Simulation summary

Within HSE06, the (11-20) surface of TaNb2C2 [R-3m] (9.4 Å film) (remark: doubtful: it includes the strain energy of another functional's geometry) is found to have a surface energy γ of 3.48 J m⁻².

Within HISS, the (100) surface of Y4CoAg [C2/c] (8.1 Å film) (remark: doubtful: it includes the strain energy of another functional's geometry) is found to have a surface energy γ of 1.01 J m⁻².